Computed values

Al₄GaP₄Sb [Cm, No. 8], -4.5% biaxial strain in the (001) plane, other dimensions held by PET-OMAD-S (machine-learned potential) => strain energy E_s 50.28 meV per atom, mean in-plane normal stress in the tension-positive convention -9.031 GPa
hexagonal WSi2 [P6222], -4.5% biaxial strain in the (0001) plane, other dimensions held by MACE-MPA-0+D3(BJ) (machine-learned potential) => strain energy E_s 146.1 meV per atom, mean in-plane normal stress in the tension-positive convention -42.37 GPa